Computed values

With r2SCAN meta-GGA, we obtain for Pt$_2$ZnAl$_2$Si (No. 115) an E$_{form}$ of -0.74 eV atom⁻¹.

With r2SCAN meta-GGA, we obtain for the (101) surface of BeH2 (I-42d) a surface energy γ of 0.30 J/m2.

With a learned potential, quasi-harmonic to first order, on a structure that the potential relaxed and DFT didn't, we obtain for Nb$_3$Co$_2$B$_6$ (No. 12) an average linear thermal expansion coefficient at 300 K (machine-learning potential) of 5.6 ppm/°C, a mean linear thermal expansion coefficient from 300 to 1000 K predicted by a machine-learning potential of 7.1 ppm/°C, a thermodynamic Grüneisen parameter at 300 K computed with a machine-learned interatomic potential of 1.55 and a MLIP-predicted isochoric thermal pressure coefficient at 300 K of 4.69 MPa/K.

With r2SCAN meta-GGA, we obtain for MgZnAl (No. 189) an average volume per atom of 17.4 Å³ per atom.

Calculations on CuSc2S4 (Fd-3m) with a learned potential, quasi-harmonic to first order, on a structure that the potential relaxed and DFT didn't yield a thermal expansion coefficient along the c axis at 300 K from a machine-learned potential of 8.4 ppm/°C.

Calculations on β-In2Se3 (R-3m) with r2SCAN meta-GGA yield an ε$_∞$ of 9.14, a min. optical phonon freq. of -74 1/cm, an ω$_{max}$(Γ) with LO–TO splitting of 212 1/cm, a refractive index for light polarised along the slowest principal axis of 3.13 and a mean Born effective charge Z* of indium of 3.50 e. When In2Se3 (phase not stated) is measured, the electronic permittivity is 9.53.

With r2SCAN meta-GGA, we obtain for AgPbF$_3$ (No. 161) a maximum electromechanical coupling coefficient k_t² of 7.9 %, a largest d$_{33}$ over all crystal orientations of 26.8 pC/N, a maximum longitudinal piezoelectric stress coefficient of 0.88 C/m2, a maximum effective transverse piezoelectric coefficient e$_{31}$,f of 0.79 C/m2, a g$_{33}$,max of 159.3 mV m/N and a maximum piezoelectric energy-harvesting FOM (e$_{31}$,f)²/(ε_0ε_r) of 4.2 GPa.

With r2SCAN meta-GGA, we obtain for Tl$_3$IF$_2$ (No. 164) a net spin moment of 0.00 Bohr magnetons per atom.